Calculated properties

Within r2SCAN-D4//ωB97X-D3(BJ), AlF$_{2}$I + HI → AlFI$_{2}$ + HF (gas-phase protonolysis) is found to have a reaction enthalpy at 298 K of 38.8 kJ/mol. the gas-phase reaction Ir(hfac)(CO)2 + AlCl3 → IrCl(CO)2 + Al(hfac)Cl2 (hfac: hexafluoroacetylacetonate) was studied in r2SCAN-D4//ωB97X-D3(BJ) (remark: not checked against measurements), where its reaction enthalpy at 298 K equals -26.5 kJ/mol. Within r2SCAN-D4//ωB97X-D3(BJ), the gas-phase protolysis Ni(CH2CHCH2)Cp + CH3CH2OH → Ni(CH3CH2O)Cp + CH3CHCH2 (remark: the same calculation in ωB97M-V missed its lab check on transition metals' reaction enthalpies) is found to have a reaction enthalpy at 298 K of 41.6 kJ/mol. Within CCSD(T)//ωB97X-D3(BJ), the gas-phase abstraction Si(CH3)3(N(CH3)2) + Br → Si(CH3)3(N(CH2)(CH3)) + HBr is found to have a reaction enthalpy at 298 K of 14.5 kJ/mol. Within PW6B95-D3(BJ)//ωB97X-D3(BJ), SnCl$_{4}$ + CH$_{3}$CH$_{2}$OH → Sn(CH$_{3}$CH$_{2}$O)Cl$_{3}$ + HCl (gas-phase protonolysis) is found to have a reaction enthalpy at 298 K of 48.9 kJ/mol. Within CCSD(T)//ωB97X-D3(BJ), InCl$_{3}$ + H$_{2}$O$_{2}$ → In(OOH)Cl$_{2}$ + HCl (gas-phase protonolysis) is found to have a reaction enthalpy at 298 K of 71.5 kJ/mol. Within ωB97M-V//ωB97X-D3(BJ), the gas-phase formation of SiH$_{2}$ClN(CH$_{3}$)$_{2}$ and SnHCl$_{3}$ from SiH$_{3}$N(CH$_{3}$)$_{2}$ and SnCl$_{4}$ via ligand exchange (remark: not checked against measurements) is found to have a reaction enthalpy at 298 K of -46.8 kJ/mol, a Gibbs energy of reaction at 100 °C and 1 bar of -49.1 kJ/mol, a Gibbs energy of reaction at 200 °C and 1 bar of -49.7 kJ/mol, a Gibbs energy of reaction at 300 °C and 1 bar of -50.2 kJ/mol and a Gibbs energy of reaction at 400 °C and 1 bar of -50.8 kJ/mol. the gas-phase reaction Hf(CH3O)(MeCp)2(CH3) + Si(O)(OSiH3)2 → Hf(OSi(OCH3)(OSiH3)2)(MeCp)2(CH3) (second reactant: a molecular model of a silanone, which is an Si=O; surface modeled: silica) was studied in PBE0-D3(BJ)//ωB97X-D3(BJ) (remark: not checked against measurements), where its reaction enthalpy at 298 K equals -348.9 kJ/mol. Within ωB97M-V//ωB97X-D3(BJ), MoO$_{2}$Br$_{2}$ + CH$_{3}$CH$_{2}$OH → MoO$_{2}$(CH$_{3}$CH$_{2}$O)Br + HBr (gas-phase protonolysis) (remark: this method missed its lab check on transition metals' reaction enthalpies) is found to have a reaction enthalpy at 298 K of 1.7 kJ/mol, a Gibbs energy of reaction at 100 °C and 1 bar of 8.0 kJ/mol, a Gibbs energy of reaction at 200 °C and 1 bar of 10.2 kJ/mol, a Gibbs energy of reaction at 300 °C and 1 bar of 12.3 kJ/mol and a Gibbs energy of reaction at 400 °C and 1 bar of 14.5 kJ/mol. the gas-phase abstraction Ni(Me-amd)2 + OH → Ni(CH3NC(CH2)NCH3)(Me-amd) + H2O (Me-amd: N,N'-dimethylacetamidinate) was studied in PBE0-D3(BJ)//ωB97X-D3(BJ) (remark: the same calculation in ωB97M-V missed its lab check on transition metals' reaction enthalpies), where its reaction enthalpy at 298 K equals -91.2 kJ/mol. Within PW6B95-D3(BJ)//ωB97X-D3(BJ), Hf(CH$_{3}$O)$_{3}$F + HF → Hf(CH$_{3}$O)$_{2}$F$_{2}$ + CH$_{3}$OH (gas-phase protonolysis) (remark: the same calculation in ωB97M-V missed its lab check on transition metals' reaction enthalpies) is found to have a reaction enthalpy at 298 K of -42.3 kJ/mol. Within PBE0-D3(BJ)//ωB97X-D3(BJ), the gas-phase formation of NbBr$_{4}$I and SiH$_{2}$BrI from NbBr$_{5}$ and SiH$_{2}$I$_{2}$ via ligand exchange (remark: not checked against measurements) is found to have a reaction enthalpy at 298 K of -2.1 kJ/mol. the gas-phase ligand exchange InH(CH3)2 + SiH4 → InH2(CH3) + SiH3CH3 was studied in r2SCAN-D4//ωB97X-D3(BJ) (remark: not checked against measurements), where its reaction enthalpy at 298 K equals -21.9 kJ/mol. Within PBE0-D3(BJ)//ωB97X-D3(BJ), the vapor-phase conversion of RhCl(CO) into RhH(SiCl$_{3}$)Cl(CO) via SiHCl$_{3}$ oxidative addition (remark: the same calculation in ωB97M-V missed its lab check on transition metals' reaction enthalpies) is found to have a reaction enthalpy at 298 K of -180.4 kJ/mol. Within r2SCAN-D4//ωB97X-D3(BJ), the gas-phase protolysis Ru(acac)2(CO)2 + CH3CH(CH3)OH → Ru(CH3CH(CH3)O)(acac)(CO)2 + Hacac (Hacac: acetylacetone (enol), acac: acetylacetonate) (remark: the same calculation in ωB97M-V missed its lab check on transition metals' reaction enthalpies) is found to have a reaction enthalpy at 298 K of 125.8 kJ/mol. Within PBE0-D3(BJ)//ωB97X-D3(BJ), the vapor-phase conversion of ZrCl$_{4}$ to Zr(CH$_{3}$C(O)O)Cl$_{3}$ by protonolysis with CH$_{3}$C(O)OH (byproduct HCl) (remark: the same calculation in ωB97M-V missed its lab check on transition metals' reaction enthalpies) is found to have a reaction enthalpy at 298 K of -7.0 kJ/mol.